LDA run on Ga4AlSb5 (I-4m2), (100) surface plane, 6.5 Å film finished: E_vac − E_CBM = 4.77 eV
HSEsol run on K2CdSbH (P21/m), (100) surface plane, 14.1 Å film finished: E_vac − E_CBM = 0.98 eV